{"compound": "K2ZnO2", "space_group": "I4/mmm", "method": "GGA-PBEsol", "bulk modulus B0 [GPa]": 34}
{"compound": "AgIrPt2", "space_group": "Pmmm", "method": "r²SCAN", "bulk modulus B0 [GPa]": 233}
{"compound": "As2SeTe2", "space_group": "R-3m", "method": "MACE-MPA-0+D3(BJ) (machine-learned potential)", "bulk modulus B0 [GPa]": 30}
{"compound": "HfNb2Si6", "space_group": "C222", "method": "PET-OMat-S (machine-learned potential)", "bulk modulus B0 [GPa]": 160}